Calculated properties

Hf3CoIrCuAl3 [P-6]; r2SCAN; occupation n_5d per Hf atom: 3.1; occupied Hf 5d band centre relative to E_F: -2.78 eV; occupation n_3d per Co atom: 7.8; occupied Co 3d band centre relative to E_F: -2.14 eV; occupation n_5d per Ir atom: 8.0; occupied Ir 5d band centre relative to E_F: -3.43 eV
orthorhombic YMnSn2 [Pbam, no. 55]; r2SCAN; occupation n_5p per Sn atom: 3.0; occupied Sn 5p band centre relative to E_F: -2.69 eV
Ce3MnBi5 [P63/mcm]; r2SCAN+rVV10; occupation n_5d per Ce atom: 2.2; occupation n_4f per Ce atom: 1.2; occupied Ce 4f band centre relative to E_F: -0.41 eV; occupation n_3d per Mn atom: 5.5; occupied Mn 3d band centre relative to E_F: -3.41 eV; occupation n_6s per Bi atom: 1.7
orthorhombic Ba2Sn3Ge [Pmm2, no. 25]; r2SCAN; occupation n_5p per Ba atom: 6.0; occupied Ba 5p band centre relative to E_F: -13.93 eV; occupation n_5s per Sn atom: 1.5; occupied Sn 5s band centre relative to E_F: -7.22 eV; occupation n_5p per Sn atom: 3.1; occupied Sn 5p band centre relative to E_F: -2.40 eV
monoclinic Tl2Rh2US6 [C2/m, no. 12]; r2SCAN; occupation n_5f per U atom: 3.0; occupied U 5f band center relative to the valence band maximum: -0.77 eV; occupation n_3p per S atom: 4.4; occupied S 3p band center relative to the valence band maximum: -3.64 eV
orthorhombic Rb2MnV2O6Cl2 [Iba2, no. 45]; r2SCAN+U; occupation n_4p per Rb atom: 6.0; occupied Rb 4p band center relative to the valence band maximum: -9.37 eV; occupation n_3d per Mn atom: 5.1; occupied Mn 3d band center relative to the valence band maximum: -2.48 eV; occupation n_3d per V atom: 2.9; occupied V 3d band center relative to the valence band maximum: -4.16 eV
tetragonal Li2MgPd2ZnGa2 [P-4m2, no. 115]; r2SCAN; occupation n_4p per Ga atom: 2.9; occupied Ga 4p band centre relative to E_F: -2.79 eV
ZrFeRu2C [P4/mmm]; r2SCAN; occupation n_2p per C atom: 3.3; occupied C 2p band centre relative to E_F: -5.70 eV
tetragonal Sc2CoCu [P4/mmm, no. 123]; r2SCAN; occupation n_3d per Sc atom: 2.0; occupied Sc 3d band centre relative to E_F: -1.86 eV; occupation n_3d per Co atom: 7.9; occupied Co 3d band centre relative to E_F: -1.96 eV; occupation n_3d per Cu atom: 9.7; occupied Cu 3d band centre relative to E_F: -3.48 eV
tetragonal CrMnAl2 [P4mm, no. 99]; r2SCAN; occupation n_3d per Cr atom: 5.2; occupied Cr 3d band centre relative to E_F: -2.39 eV; occupation n_3d per Mn atom: 5.7; occupied Mn 3d band centre relative to E_F: -2.93 eV; occupation n_3p per Al atom: 2.3; occupied Al 3p band centre relative to E_F: -4.15 eV
trigonal Pb3P6O6N8 [P-3, no. 147]; r2SCAN; occupation n_2p per O atom: 5.0; occupied O 2p band center relative to the valence band maximum: -3.72 eV; occupation n_2p per N atom: 4.4; occupied N 2p band center relative to the valence band maximum: -3.84 eV
orthorhombic La3Pt4P4 [Immm, no. 71]; r2SCAN; occupation n_3p per P atom: 3.6; occupied P 3p band centre relative to E_F: -4.51 eV
Zr3Cu4Ge2 [P-62m]; r2SCAN; occupation n_4p per Ge atom: 3.3; occupied Ge 4p band centre relative to E_F: -3.35 eV
monoclinic MgGaAs [C2, no. 5]; r2SCAN; occupation n_4s per Ga atom: 1.2; occupied Ga 4s band center relative to the valence band maximum: -6.56 eV; occupation n_4p per Ga atom: 2.0; occupation n_4s per As atom: 1.7; occupied As 4s band center relative to the valence band maximum: -11.18 eV; occupation n_4p per As atom: 4.4
orthorhombic Cu3Au4Ga [Cmmm, no. 65]; r2SCAN; occupation n_3d per Cu atom: 9.8; occupied Cu 3d band centre relative to E_F: -2.88 eV; occupation n_5d per Au atom: 9.7; occupied Au 5d band centre relative to E_F: -4.49 eV; occupation n_4s per Ga atom: 1.3; occupied Ga 4s band centre relative to E_F: -6.53 eV
La2PdAu2 [C2/m]; r2SCAN; occupation n_5d per Au atom: 9.6; occupied Au 5d band centre relative to E_F: -4.92 eV
orthorhombic ZrCuAl [Imm2, no. 44]; r2SCAN; occupation n_4d per Zr atom: 3.1; occupied Zr 4d band centre relative to E_F: -1.83 eV; occupation n_3d per Cu atom: 9.7; occupied Cu 3d band centre relative to E_F: -3.34 eV; occupation n_3p per Al atom: 2.6; occupied Al 3p band centre relative to E_F: -2.39 eV
orthorhombic Hf3ZrCo2 [Pmc2_1, no. 26]; r2SCAN; occupation n_5d per Hf atom: 3.1; occupied Hf 5d band centre relative to E_F: -2.10 eV; occupation n_4d per Zr atom: 3.1; occupied Zr 4d band centre relative to E_F: -2.03 eV; occupation n_3d per Co atom: 7.9; occupied Co 3d band centre relative to E_F: -1.93 eV
triclinic Fe(N2H5)2(SO4)2 [P-1, no. 2]; r2SCAN+U+rVV10; occupation n_3d per Fe atom: 6.2; occupied Fe 3d band center relative to the valence band maximum: -3.09 eV; occupation n_2p per N atom: 3.8; occupied N 2p band center relative to the valence band maximum: -7.71 eV; occupation n_1s per H atom: 0.4; occupied H 1s band center relative to the valence band maximum: -8.47 eV
hexagonal SmCdGa [P-62m, no. 189]; r2SCAN; occupation n_4p per Ga atom: 2.9; occupied Ga 4p band centre relative to E_F: -2.05 eV
tetragonal La2MgAu4Ge3 [P-4m2, no. 115]; r2SCAN; occupation n_5d per La atom: 2.2; occupied La 5d band centre relative to E_F: -2.50 eV; occupation n_4f per La atom: 0.2; occupied La 4f band centre relative to E_F: -1.96 eV; occupation n_5d per Au atom: 9.6; occupied Au 5d band centre relative to E_F: -5.20 eV
orthorhombic PbCuCo2F8 [Cmmm, no. 65]; r2SCAN+U; occupation n_3d per Co atom: 7.1; occupied Co 3d band center relative to the valence band maximum: -2.43 eV; occupation n_2p per F atom: 5.7; occupied F 2p band center relative to the valence band maximum: -4.04 eV
wurtzite CdO [P63mc]; r2SCAN; occupation n_4d per Cd atom: 9.9; occupied Cd 4d band center relative to the valence band maximum: -6.50 eV; occupation n_2p per O atom: 5.3; occupied O 2p band center relative to the valence band maximum: -1.97 eV
tetragonal HfZrMnCo [P4mm, no. 99]; r2SCAN; occupation n_3d per Co atom: 7.8; occupied Co 3d band centre relative to E_F: -2.36 eV
orthorhombic KCuBr2 [Cmcm, no. 63]; r2SCAN+rVV10; occupation n_3p per K atom: 6.0; occupied K 3p band center relative to the valence band maximum: -14.01 eV; occupation n_3d per Cu atom: 9.9; occupied Cu 3d band center relative to the valence band maximum: -1.03 eV; occupation n_4p per Br atom: 5.7; occupied Br 4p band center relative to the valence band maximum: -3.75 eV
PdInTaO6 [P42nm]; r2SCAN; occupation n_4d per Pd atom: 7.8; occupied Pd 4d band center relative to the valence band maximum: -3.75 eV; occupation n_5s per In atom: 0.5; occupied In 5s band center relative to the valence band maximum: -5.43 eV; occupation n_5p per In atom: 0.6; occupied In 5p band center relative to the valence band maximum: -3.90 eV
orthorhombic Ta5Nb2Mn [Pbam, no. 55]; r2SCAN; occupation n_5d per Ta atom: 4.0; occupied Ta 5d band centre relative to E_F: -1.82 eV; occupation n_4d per Nb atom: 4.3; occupied Nb 4d band centre relative to E_F: -1.87 eV; occupation n_3d per Mn atom: 5.6; occupied Mn 3d band centre relative to E_F: -2.39 eV
MgNbCo2 [Fm-3m]; r2SCAN; occupation n_4d per Nb atom: 4.7; occupied Nb 4d band centre relative to E_F: -2.73 eV; occupation n_3d per Co atom: 7.8; occupied Co 3d band centre relative to E_F: -2.43 eV
orthorhombic NbWMo2B4 [Amm2, no. 38]; r2SCAN; occupation n_2p per B atom: 2.5; occupied B 2p band centre relative to E_F: -5.40 eV
trigonal SrAgRhF6 [P312, no. 149]; r2SCAN; occupation n_4d per Ag atom: 10; occupied Ag 4d band center relative to the valence band maximum: -0.84 eV; occupation n_4d per Rh atom: 7.0; occupied Rh 4d band center relative to the valence band maximum: -1.92 eV; occupation n_2p per F atom: 5.6; occupied F 2p band center relative to the valence band maximum: -4.37 eV
monoclinic RhPt3Sn4 [P2/m, no. 10]; r2SCAN; occupation n_4d per Rh atom: 8.5; occupied Rh 4d band centre relative to E_F: -2.55 eV; occupation n_5d per Pt atom: 9.0; occupied Pt 5d band centre relative to E_F: -3.78 eV; occupation n_5s per Sn atom: 1.5; occupied Sn 5s band centre relative to E_F: -7.71 eV
orthorhombic CsCd2InCl6 [Cmcm, no. 63]; r2SCAN+rVV10; occupation n_5p per In atom: 0.8; occupation n_3p per Cl atom: 5.6; occupied Cl 3p band center relative to the valence band maximum: -2.37 eV